Computed values

With PBEsol on HSE06 geometries, we obtain for Cd_Si in 4H-silicon carbide [P63mc, #186] (S = 1/2 defect in 4H, Q = -1, occupying Si_h, ~C1 symmetry) a summed spin population Σρ(C) of 0.84 electrons, a summed spin population Σρ(Cd) of 0.08 electrons and a summed spin population Σρ(Si) of 0.08 electrons.